the study of adsorption in HSE06 (starting from r2SCAN's structures) run on stannite copper zinc germanium selenide [I-42m, tetragonal], (001) face finished: DFT-HSE06 adsorption energy of atomic sulfur = 1.25 eV
the study of adsorption in HSE06 (starting from r2SCAN's structures) run on Ca3SrGeSi [P21/m, monoclinic], (10-1) face finished: DFT-HSE06 adsorption energy of atomic sulfur = -2.50 eV